DFT results

At the r²SCAN level, SiSn (space group P-6m2, #187) (ε_biax = -0.8% in the (0001) plane) shows a strain energy of 1.727 meV/atom and a mean in-plane stress (negative in compression) of -1.299 GPa.